formula & symmetry & system & experiment & theory & remark & result \\
\hline
Pa2O3Cl4 & C2/m & - & - & r²SCAN+rVV10 & - & volume 23.0 Å3/atom \\
monoclinic MnVF₅ & C2/c & - & - & GGA-PBE & - & maximum magnetic moment on an individual atom 4.08 μB; J_s 0.00 T; energy change from FM to the most stable non-FM ordering -7 meV per magnetic atom \\
K3Cu2V3F22 & P-1 & - & - & r²SCAN+U+rVV10 & - & volume 13.4 Å3/atom \\
hexagonal LuMo₃B₈ & P6/mmm & - & - & r²SCAN & - & shear elastic modulus 189 GPa; E 461 GPa \\
monoclinic Li₅V₂Mo₃O₁₀ & C2/m & - & - & r²SCAN+U+rVV10 & the magnetic order is undecided & maximum magnetic moment on an individual atom 1.67 μB; J_s 0.06 T; energy change from FM to the most stable non-FM ordering -195 meV per magnetic atom \\
hexagonal BaFeBO₄ & P6₃ & - & - & r²SCAN+U & - & magnetic moment per atom 0.00 μB/atom \\
tetragonal BaRh₄P₄ & P4/mmm & - & - & r²SCAN+rVV10 & - & density 6.60 g/cm³; formation energy with respect to competing phases 84 meV/atom; E_coh 5.29 eV/atom; DOS at the Fermi level 0.41 per eV per atom \\
tetragonal RbCoO₂ & I4̄2d & transition: Néel & - & r²SCAN+U fit to orders, Monte Carlo & - & Néel temperature T_N from a fit to the energies of magnetic orderings 666 K \\
tetragonal U₅N₆S₄ & I4/mmm & - & - & r²SCAN & - & maximum magnetic moment on an individual atom 1.05 μB; J_s 0.21 T; unsigned degree of spin polarisation at E_F 100 %; energy change from FM to the most stable non-FM ordering 7 meV per magnetic atom \\
Ba2YInS5 & Cmc21 & - & - & r²SCAN+rVV10 & - & ΔE_f -2.05 eV/atom \\
cubic TlMnCl₃ & Pm3̄m & - & TlMnCl3 (phase not stated): density 4.856 g/cm³ (298 K, from lattice constants) & PBE+U & - & density 4.57 g/cm³ \\
Tl2CdSnSe4 & I-42m & - & density 7.144 g/cm³ (α, tetragonal, from X-ray lattice parameters) & r²SCAN & - & density 6.87 g/cm³; formation energy with respect to competing phases -11 meV/atom; E_coh 2.90 eV/atom \\
tetragonal Th₆Bi₂Sb & I4/mmm & - & - & r²SCAN+rVV10 & - & spin polarization of the current (negative for minority spin) 0.0 % \\
chalcopyrite CuInSe₂ & - & - & band gap 1.0 eV & HSE & - & calculated energy gap 0.78 eV \\
hexagonal CsCrBr₃ & P6₃/mmc & - & - & r²SCAN+rVV10 & - & current spin polarization along the optimal direction 0.0 %; maximum altermagnetic spin splitting 0.04 eV; energy gain of the most stable altermagnetic configuration over the lowest non-altermagnetic one 8.2 meV per magnetic atom \\
ZnFeOCl3 & Pmm2 & transition: Néel & - & r²SCAN+U+rVV10 fit to orders, mean field & - & Néel temperature in the mean-field approximation from a fit to the energies of magnetic configurations 446 K \\
orthorhombic TiIn₂ & Pbam & - & - & r²SCAN & - & ΔE_f -0.15 eV/atom \\
(103)-oriented tetragonal Nb₄Al surface & I4/mmm & - & - & r²SCAN & - & work function Φ 4.02 eV \\
tetragonal BaVCoAs₂ & P4/nmm & - & - & r²SCAN & - & volume 20.8 Å3/atom \\
orthorhombic NbVO₄ & P2₁2₁2₁ & - & - & r²SCAN & - & ΔE_f -2.78 eV/atom \\
tetragonal TiMn₂Ge₂ & I4/mmm & double counting: fixed, kelvin: 600 & - & PBEsol+DMFT at 600 K with a fixed double counting, paramagnetic & - & DMFT bandgap E_g in the PM phase 0.0 eV; largest screened local moment along one axis from paramagnetic DMFT 2.4 μB; largest equal-time local moment ⟨m_z²⟩^(1/2) from dynamical mean-field theory (DMFT) 2.91 μB \\
half-Heusler MnPdSb & - & - & - & r²SCAN & - & ΔE_f -0.48 eV/atom \\
tetragonal NaMn₂AsTe & P4mm & - & - & r²SCAN & - & density 4.17 g/cm³; E_coh 3.19 eV/atom \\
monoclinic BaAu(CN)₃ & P2₁/m & - & - & r²SCAN & - & volume 18.6 Å3/atom \\